Calculated properties

| formula | space group | theory | mean electron effective mass [m_e] |
|---|---|---|---|
| CsInAl2Br8 | R-3 | r²SCAN+rVV10 | 0.52 |
| Cs2Zr(BO3)2 | R-3m | r²SCAN+rVV10 | 1.00 |